Calculated properties

| Compound | System | Theory | Remark | Result |
|---|---|---|---|---|
| Pca2₁ Hf$_{0.5}$Zr$_{0.5}$O$_2$ | ε = +2% (biaxial), (001) film, Hf$_{16}$Zr$_{16}$O$_{64}$ SQS supercell, uniform P reversal, spacer and polar layers trading places | PBEsol | not checked against measurements | energy barrier for polarization reversal 17.9 meV per formula unit; P$_s$ = ΔP/2 along the c axis 46.9 μC cm⁻² |
| polar orthorhombic (Pca21) ZrO$_2$ with In on 12.5% of the cation sites and compensating vacancies on 3.12% of the O sites | zero external stress, single Zr$_{28}$In$_4$O$_{62}$ SQS cell, concerted ferroelectric switching by O migration across the cation layers via Pbcm | PBEsol | not checked against measurements | energy barrier for polarization reversal 131.0 meV per formula unit; reaction energy of polarization switching, E$_{final}$ − E$_{initial}$, without dopant rearrangement 6.0 meV per formula unit; P$_s$ = ΔP/2 along the c axis 68.5 μC cm⁻² |
| polar orthorhombic (Pca21) ZrO$_2$ with Al on 6.25% of the cation sites and compensating vacancies on 1.56% of the O sites | (111) layer, 0% biaxial strain, one quasi-random Zr$_{30}$Al$_2$O$_{63}$ structure, lowest polarization-inversion path found with no constraint on the path, 32 formula units | LDA | not checked against measurements | energy barrier for polarization reversal 25.5 meV per formula unit |
| Pca2_1 HfO$_2$:(Al,Si) with 6.25% Al and 3.12% Si on the cation sublattice and 1.56% charge-compensating V_O on the O sublattice | no applied stress, one quasirandom Hf$_{29}$Al$_2$SiO$_{63}$ supercell, single-domain homogeneous reversal by way of the T phase (P4_2/nmc) | HSE06 on r²SCAN+rVV10 geometries | not checked against measurements; the tetragonal structure is distorted | energy barrier for polarization reversal 62.0 meV per formula unit |
| wurtzite GaN with La on 8.33% of the cation sites | stress-free, one quasi-random Ga44La4N48 cell, lowest unconstrained path found for polarization reversal in 48 formula units | r2SCAN | not checked against measurements | energy barrier for polarization reversal 82.0 meV per formula unit |
| wurtzite-structure AlN containing 25 at.% zinc and 25 at.% silicon relative to total cations | fully relaxed, one Al$_{24}$Zn$_{12}$Si$_{12}$N$_{48}$ SQS, lowest unconstrained polarization switching pathway found for 48 f.u. | HSE06 on r²SCAN+rVV10 geometries | not checked against measurements | energy barrier for polarization reversal 96.7 meV per formula unit |
| wurtzite ZnO with Mg on 8.33% of the cation sites | stress-free, one quasi-random Zn44Mg4O48 cell, uniform polarization reversal through the layered hexagonal structure | LDA | not checked against measurements | energy barrier for polarization reversal 106.6 meV per formula unit; reaction energy of polarization switching, E$_{final}$ − E$_{initial}$, without dopant rearrangement 0.0 meV per formula unit |
| polar orthorhombic (Pca21) HfO$_2$ with Ba on 3.12% of the cation sites and compensating vacancies on 1.56% of the O sites | zero stress, single Hf$_{31}$BaO$_{63}$ SQS cell, homogeneous polarization switching with polar and spacer layers interchanged | r²SCAN+rVV10 | not checked against measurements; another path to the same state is lower | energy barrier for polarization reversal 98.1 meV per formula unit |
| polar orthorhombic (Pca21) ZrO2 with Y on 6.25% of the cation sites and compensating vacancies on 1.56% of the O sites | (001) film at +1% biaxial strain, one quasi-random Zr30Y2O63 cell, lowest unconstrained path found for polarization reversal in 32 formula units | r2SCAN | not checked against measurements | energy barrier for polarization reversal 15.2 meV per formula unit |
| Pca2₁ Hf$_{0.5}$Zr$_{0.5}$O$_2$ with La on 3.12% and Ta on 3.12% of the cation sites | zero external stress, single Hf$_{15}$Zr$_{15}$LaTaO$_{64}$ SQS cell, concerted ferroelectric switching by O migration across the cation layers via Pbcm | LDA | not checked against measurements | energy barrier for polarization reversal 141.9 meV per formula unit; reaction energy of polarization switching, E$_{final}$ − E$_{initial}$, without dopant rearrangement 0.3 meV per formula unit; P$_s$ = ΔP/2 along the c axis 67.0 μC cm⁻² |
| w-AlN with Zn at 6.25% of the metal sites and charge-balancing vacancies at 2.08% of the N sites | σ = 0, Al$_{45}$Zn$_3$N$_{47}$ SQS (one configuration), homogeneous P reversal, wurtzite → h-BN-like → inverted wurtzite | HSE06 on r²SCAN+rVV10 geometries | not checked against measurements | energy barrier for polarization reversal 193.5 meV per formula unit |
| Al-doped ferroelectric HfO$_2$ (Pca21, 12.5% cation substitution, 3.12% of O sites vacant for charge compensation) with dopants filling adjacent (001) cation planes one after another | homogeneous switching via polar/spacer layer exchange, stress-free Hf$_{28}$Al$_4$O$_{62}$ cell | r2SCAN | not checked against measurements | energy barrier for polarization reversal 44.3 meV per formula unit; reaction energy of polarization switching, E$_{final}$ − E$_{initial}$, without dopant rearrangement 31.6 meV per formula unit; P$_s$ = ΔP/2 along the c axis 33.4 μC cm⁻² |
| Ce-substituted Pca2₁ HfO$_2$, 6.25% of cation sites | (111) layer, 0% biaxial strain, one quasi-random Hf$_{30}$Ce$_2$O$_{64}$ structure, lowest polarization-inversion path found with no constraint on the path, 32 formula units | r2SCAN | not checked against measurements | energy barrier for polarization reversal 60.7 meV per formula unit |
| Pca2_1 Hf$_{0.5}$Zr$_{0.5}$O$_2$:(Gd,Ga) with 6.25% Gd and 6.25% Ga on the cation sublattice and 3.12% charge-compensating V_O on the O sublattice | zero external stress, single Hf$_{14}$Zr$_{14}$Gd$_2$Ga$_2$O$_{62}$ SQS cell, concerted ferroelectric switching by O migration across the cation layers via Pbcm | PBEsol | not checked against measurements; includes an atom's hop to another site | energy barrier for polarization reversal 152.9 meV per formula unit; reaction energy of polarization switching, E$_{final}$ − E$_{initial}$, without dopant rearrangement 5.4 meV per formula unit; P$_s$ = ΔP/2 along the c axis 70.7 μC cm⁻² |
| Lu-doped wurtzite GaN with Lu on 16.7% of cation sites | (0001) layer, -2% biaxial strain, one quasi-random Ga$_{40}$Lu$_8$N$_{48}$ structure, lowest polarization-inversion path found with no constraint on the path, 48 formula units | HSE06 on r²SCAN+rVV10 geometries | not checked against measurements | energy barrier for polarization reversal 96.0 meV per formula unit |
| wurtzite AlN with Lu on 33.3% of the cation sites | (0001) film at +1% biaxial strain, one quasi-random Al32Lu16N48 cell, lowest unconstrained path found for polarization reversal in 48 formula units | r²SCAN+rVV10 | not checked against measurements | energy barrier for polarization reversal 47.0 meV per formula unit |
| Lu-doped wurtzite Al$_{0.75}$Sc$_{0.25}$N with Lu on 4.17% of cation sites | σ = 0, Al$_{34}$Sc$_{12}$Lu$_2$N$_{48}$ SQS (one configuration), homogeneous P reversal, wurtzite → h-BN-like → inverted wurtzite | r2SCAN | not checked against measurements | energy barrier for polarization reversal 130.7 meV per formula unit; reaction energy of polarization switching, E$_{final}$ − E$_{initial}$, without dopant rearrangement 6.4 meV per formula unit; P$_s$ = ΔP/2 along the c axis 114.4 μC cm⁻² |
| wurtzite-type ZnO | (0001) thin film, -1% epitaxial strain, lowest unconstrained path found for ferroelectric switching of 48 f.u. | r2SCAN | not checked against measurements | energy barrier for polarization reversal 68.5 meV per formula unit |
| wurtzite-structure AlN containing 4.17 at.% zinc and 2.08 at.% tantalum relative to total cations | fully relaxed, one Al$_{45}$Zn$_2$TaN$_{48}$ SQS, lowest unconstrained polarization switching pathway found for 48 f.u. | r2SCAN | not checked against measurements | energy barrier for polarization reversal 87.1 meV per formula unit |
| Ce-substituted Pca2₁ ZrO$_2$, 6.25% of cation sites | (001) layer, +1% biaxial strain, one quasi-random Zr$_{30}$Ce$_2$O$_{64}$ structure, lowest polarization-inversion path found with no constraint on the path, 32 formula units | r²SCAN+rVV10 | not checked against measurements | energy barrier for polarization reversal 32.4 meV per formula unit |
| polar orthorhombic (Pca21) HfO2 with Mg on 3.12% of the cation sites and compensating vacancies on 1.56% of the O sites | (111) film at 0% biaxial strain, one quasi-random Hf31MgO63 cell, uniform polarization reversal with oxygen crossing the cation planes, through Pbcm | HSE06 on r²SCAN+rVV10 geometries | not checked against measurements | energy barrier for polarization reversal 187.0 meV per formula unit |
| Sc-doped wurtzite GaN with Sc on 29.2% of cation sites | σ = 0, Ga$_{34}$Sc$_{14}$N$_{48}$ SQS (one configuration), homogeneous P reversal, wurtzite → h-BN-like → inverted wurtzite | HSE06 on r²SCAN+rVV10 geometries | not checked against measurements | energy barrier for polarization reversal 243.9 meV per formula unit |
| polar orthorhombic (Pca21) ZrO2 with Sc on 6.25% of the cation sites and compensating vacancies on 1.56% of the O sites | (111) film at 0% biaxial strain, one quasi-random Zr30Sc2O63 cell, uniform polarization reversal with oxygen crossing the cation planes, through Pbcm | r2SCAN | not checked against measurements | energy barrier for polarization reversal 144.8 meV per formula unit; reaction energy of polarization switching, E$_{final}$ − E$_{initial}$, without dopant rearrangement 1.5 meV per formula unit; P$_s$ = ΔP/2 along the c axis 67.6 μC cm⁻² |
| polar orthorhombic (Pca21) ZrO2 with Ga on 3.12% of the cation sites, Sc on 3.12% of the cation sites and compensating vacancies on 1.56% of the O sites | stress-free, one quasi-random Zr30GaScO63 cell, uniform polarization reversal with the polar and spacer layers swapping roles | PBEsol | not checked against measurements | energy barrier for polarization reversal 36.3 meV per formula unit; reaction energy of polarization switching, E$_{final}$ − E$_{initial}$, without dopant rearrangement 20.1 meV per formula unit; P$_s$ = ΔP/2 along the c axis 48.4 μC cm⁻² |
| Be-doped wurtzite Zn$_{0.67}$Mg$_{0.33}$O with Be on 16.7% of cation sites | fully relaxed, one Zn$_{24}$Mg$_{16}$Be$_8$O$_{48}$ SQS, lowest unconstrained polarization switching pathway found for 48 f.u. | r2SCAN | not checked against measurements | energy barrier for polarization reversal 42.1 meV per formula unit |
| wurtzite Ga0.75Sc0.25N with Y on 8.33% of the cation sites | stress-free, one quasi-random Ga32Sc12Y4N48 cell, lowest unconstrained path found for polarization reversal in 48 formula units | r²SCAN+rVV10 | not checked against measurements | energy barrier for polarization reversal 77.5 meV per formula unit |
| wurtzite AlN with Gd on 33.3% of the cation sites | (0001) film at +3% biaxial strain, one quasi-random Al32Gd16N48 cell, lowest unconstrained path found for polarization reversal in 48 formula units | LDA | not checked against measurements | energy barrier for polarization reversal 36.9 meV per formula unit |
| wurtzite-structure AlN containing 25 at.% zinc and 25 at.% hafnium relative to total cations | σ = 0, Al$_{24}$Zn$_{12}$Hf$_{12}$N$_{48}$ SQS (one configuration), homogeneous P reversal, wurtzite → h-BN-like → inverted wurtzite | LDA | not checked against measurements | energy barrier for polarization reversal 89.0 meV per formula unit; reaction energy of polarization switching, E$_{final}$ − E$_{initial}$, without dopant rearrangement -6.8 meV per formula unit; P$_s$ = ΔP/2 along the c axis 110.2 μC cm⁻² |
| Hf$_{0.5}$Zr$_{0.5}$O$_2$ doped with 12.5% Mo (cation-site basis) in the polar orthorhombic Pca2_1 phase, with 6.25% cation vacancies (cation-site basis) as charge compensation | zero external stress, single Zr$_{14}$Hf$_{12}$Mo$_4$O$_{64}$ SQS cell, concerted ferroelectric switching by O migration across the cation layers via Pbcm | HSE06 on r²SCAN+rVV10 geometries | not checked against measurements | energy barrier for polarization reversal 213.7 meV per formula unit |
| polar orthorhombic (Pca21) Hf$_{0.5}$Zr$_{0.5}$O$_2$ with Y on 6.25% of the cation sites and compensating vacancies on 1.56% of the O sites | (111)-oriented film at -2% epitaxial strain, biaxial, one Hf$_{15}$Zr$_{15}$Y$_2$O$_{63}$ special quasirandom structure, uniform switching through the t-phase | r²SCAN+rVV10 | not checked against measurements | energy barrier for polarization reversal 44.7 meV per formula unit; reaction energy of polarization switching, E$_{final}$ − E$_{initial}$, without dopant rearrangement 20.1 meV per formula unit; P$_s$ = ΔP/2 along the c axis 51.8 μC cm⁻²; out-of-plane spontaneous polarisation 30.9 μC cm⁻² |
| HfO$_2$ doped with 12.5% V (cation-site basis) in the polar orthorhombic Pca2_1 phase, with 3.12% cation vacancies (cation-site basis) as charge compensation | no applied stress, one quasirandom Hf$_{27}$V$_4$O$_{64}$ supercell, single-domain homogeneous reversal by way of the T phase (P4_2/nmc) | r²SCAN+rVV10 | not checked against measurements; the tetragonal structure is distorted | energy barrier for polarization reversal 92.6 meV per formula unit; reaction energy of polarization switching, E$_{final}$ − E$_{initial}$, without dopant rearrangement 49.1 meV per formula unit; P$_s$ = ΔP/2 along the c axis 40.0 μC cm⁻² |
| Pca2₁ HfO$_2$ with Sc on 6.25% and Nb on 6.25% of the cation sites | no applied stress, one quasirandom Hf$_{28}$Sc$_2$Nb$_2$O$_{64}$ supercell, single-domain homogeneous reversal by way of the T phase (P4_2/nmc) | HSE06 on r²SCAN+rVV10 geometries | not checked against measurements | energy barrier for polarization reversal 70.1 meV per formula unit |